Computed values

DFT (r2SCAN) run on Li4TeO5 (P-1), nitrogen substitutional on oxygen (site 5 of 5), 1 in every 20 substituted finished: substitution energy E_sub = 5.16 eV